Calculations on the gas-phase dissociative electron attachment e⁻ + BCl3(OMe2) → BCl3⁻ + Me2O with PBE0-D3(BJ)//ωB97X-D3(BJ) (remark: not checked against measurements) yield a thermodynamic threshold energy at 0 K of -0.11 eV. Calculations on the gas-phase ion-pair formation e⁻ + ZnMe(OSiH3) → Zn(OSiH3)⁻ + CH3⁺ + e⁻ with ωB97M-V//ωB97X-D3(BJ) (remark: not checked against measurements) yield a thermodynamic threshold energy at 0 K of 10.93 eV.